orthorhombic H5NBr2 in Imm2, #44, at 4 GPa by HSE06+D3 -> distance from bromine to the furthest atom in its first coordination sphere 2.026 Å, ΔV/V -17.79 %